{"formula": "AlV₃", "sg": "P4/mmm, tetragonal", "case": "chromium substituting for vanadium (9-fold site), 1-in-24 replacement", "xc": "MS-B86bl", "remark": "doubtful: it includes the strain energy of another functional's geometry", "substitution energy [eV]": 0.53}
{"formula": "MoHf₂Si₂(100) surface", "sg": "P4/mbm, tetragonal", "case": "13.2-Å-thick slab", "xc": "optB88-vdW", "calculated band gap [eV]": 0.00}